DFT results

Crystal  Space group  Functional  Remark  Mean electron mass [m_e]
NaLi2Lu3S6  #12  r2SCAN+D4  doubtful  0.46